| Formula | Case | Method | Remark | Result |
|---|---|---|---|---|
| cleavage of the Ge–Ge bond in the Ge cluster model GeH2(GeH3)-GeH3 by aqueous OH⁻ | 1 M etchant, +6 explicit H2O, direct reaction, no adduct formed | ωB97M-V/SMD//B3LYP-D4 | this method missed its lab check | electronic energy of the reactant complex relative to the separated reactants -23.5 kJ/mol; electronic energy of the intermediate relative to the separated reactants (with the bond broken and a new group on the center) 20.0 kJ/mol; electronic energy of the second transition state relative to the separated reactants (H transfer) 63.8 kJ/mol; electronic energy of the product complex relative to the separated reactants -9.1 kJ/mol |
| amorphous Ga-Zn-O with Ga:Zn = 2:1 | Ga atom (bonded to 5 O; 2.40 Å from the defect) at interstitial H (charge +1; as a hydroxyl; nearest metals Ga at 2.4 Å, Ga at 2.4 Å, Ga at 2.6 Å, Ga at 2.9 Å and Ga at 2.9 Å) | LAK on r2SCAN geometries | such values missed their lab check; a learned potential made the glass; includes a lasting rearrangement of the glass | quadrupole coupling C_Q of ⁷¹Ga 15.1 MHz |
| interstitial H near the interface of HfO2 on GaN(0001) | 1.1 Å into the amorphous HfO2 from interface 1, the Ga face, (0001), of GaN against HfO2, bonded to 1 O at charge +1, bonded to 1 Ga + 1 Hf at charge -1, Fermi level at the VBM of GaN, against H2 molecules | HISS | one site in one model; the H stays a proton, with its electrons on the stack's own atoms; not checked against measurements | formation energy (charge 0) 2.40 eV |
| transition state for the gas-phase protolysis reaction Ru(NH2)Cl3 + NH3 → Ru(NH2)2Cl2 + HCl | singlet pathway | ωB97X-D3(BJ) | - | Ru-Cl distance (breaking bond) 2.54 Å; Ru-Cl Mayer bond order (breaking bond) 0.47; H-N distance (breaking bond) 1.58 Å; H-N Mayer bond order (breaking bond) 0.19; Ru-N distance (forming bond) 1.94 Å; Ru-N Mayer bond order (forming bond) 0.91 |